At the PET-OMat-S (machine-learned potential) level, orthorhombic AlPt2Sc3 (#71) shows a formation enthalpy of -1.01 eV per atom.
According to DFT-LDA, RbBS3 (P21/c) (remark: doubtful: it includes the strain energy of another functional's geometry) has a formation enthalpy of -0.83 eV per atom.
At the DFT (PBEsol) level, monoclinic Ge4Hf2Ti3 (#14) shows a formation enthalpy of -0.85 eV per atom.
According to r2SCAN meta-GGA, orthorhombic MgO4Os (#65) has a formation enthalpy of -1.73 eV per atom.
At the DFT-LDA level, Cs2RbAg3As2 (R-3m) shows a formation enthalpy of -0.33 eV per atom.
According to SCAN, orthorhombic AsFe2NbPZr (#31) (remark: doubtful: it includes the strain energy of another functional's geometry) has a formation enthalpy of -0.75 eV per atom.
At the DFT (PBEsol) level, tetragonal CuGe2MnSr (#119) shows a formation enthalpy of -0.33 eV per atom.
According to HSE06 hybrid DFT, monoclinic BaLiSe3Y (#11) has a formation enthalpy of -2.06 eV per atom.
According to r2SCAN meta-GGA, tetragonal Si2WZr2 (#127) has a formation enthalpy of -0.78 eV per atom.
According to rev-vdW-DF2, tetragonal Ge2MoSi4W2 (#107) (remark: doubtful: it includes the strain energy of another functional's geometry) has a formation enthalpy of -0.12 eV per atom.
At the DFT (PBEsol) level, hexagonal As2Hf4PSb (#187) shows a formation enthalpy of -0.99 eV per atom.
According to r2SCAN+rVV10, tetragonal Pb3Se4Sn (#139) has a formation enthalpy of -0.61 eV per atom.
According to r2SCAN meta-GGA, monoclinic Co3NiSSe7 (#8) (remark: doubtful: it includes the strain energy of another functional's geometry) has a formation enthalpy of -0.32 eV per atom.
At the MS-PBEl level, monoclinic Se6Sn2Ta (#12) (remark: doubtful: it includes the strain energy of another functional's geometry) shows a formation enthalpy of -0.41 eV per atom.
According to HSE06 hybrid DFT, rhombohedral Ag3FS3Te (#160) has a formation enthalpy of -0.37 eV per atom.
According to DFT-LDA, CaY2Zn2 (P4/mbm) (remark: doubtful: it includes the strain energy of another functional's geometry) has a formation enthalpy of -0.19 eV per atom.
At the RPA@PBEsol level, cubic Co3RuV4 (#229) (remark: doubtful: it includes the strain energy of another functional's geometry) shows a formation enthalpy of -0.13 eV per atom.
According to r2SCAN meta-GGA, monoclinic PbSSe5Sn4 (#12) has a formation enthalpy of -0.42 eV per atom.
At the DFT (PBEsol) level, tetragonal Hf2VZn (#123) shows a formation enthalpy of -0.04 eV per atom.
At the r2SCAN+D3(BJ)-ATM+SOC level, a sheet of SnZnS2 (Cm) (1 layer) shows a formation enthalpy of -0.51 eV per atom.
At the vdW-DF2 level, WMn2Si (Fm-3m) (remark: doubtful: it includes the strain energy of another functional's geometry) shows a formation enthalpy of -0.05 eV per atom.
According to optB86b-vdW, cubic IrSn2 (#225) (remark: doubtful: it includes the strain energy of another functional's geometry) has a formation enthalpy of -0.31 eV per atom.
According to DFT (PBEsol), tetragonal Cu2RhSc (#139) has a formation enthalpy of -0.44 eV per atom.
At the r2SCAN meta-GGA level, triclinic Ag14AuMn (#2) shows a formation enthalpy of -0.01 eV per atom.
At the r2SCAN meta-GGA level, orthorhombic K5Na3O4 (#44) shows a formation enthalpy of -1.18 eV per atom.
At the DFT-LDA level, tetragonal Fe6Ni4PdPt (#99) (remark: doubtful: it includes the strain energy of another functional's geometry) shows a formation enthalpy of 0.01 eV per atom.
At the DFT (PBEsol) level, Lu2Cu2Co2AsP3 (C2) shows a formation enthalpy of -0.76 eV per atom.
At the HSE06 hybrid DFT level, monoclinic B6MnV (#8) shows a formation enthalpy of -0.23 eV per atom.
According to optB88-vdW, tetragonal CdCsLiTe2 (#119) (remark: doubtful: it includes the strain energy of another functional's geometry) has a formation enthalpy of -1.01 eV per atom.
According to r2SCAN+D4, Cd4ZnS4Se (R3m) has a formation enthalpy of -0.85 eV per atom.
At the HSE06 hybrid DFT level, monoclinic LuNbO4 (#12) shows a formation enthalpy of -3.21 eV per atom.
At the r2SCAN+rVV10 level, tetragonal Ba8Ca (#139) shows a formation enthalpy of 0.04 eV per atom.